Calculated properties

compound, symmetry, system, theory, remark, result
stannite-type Cu2HgGeS4, -, "(101) facet, outermost layer half a layer of Hg, subsurface S", r²SCAN, -, displacement of surface mercury atoms away from the middle of the slab -0.94 Å
Cs2CdSn3Se8, P212121, "substitutional In impurity at the Cd site, in the growth that favours it most", r2SCAN+rVV10 with HSE06 band edges, further charges may be stable, defect formation energy at the valence band maximum (q = +1) -1.30 eV; defect formation energy at the valence band maximum (q = -1) 2.88 eV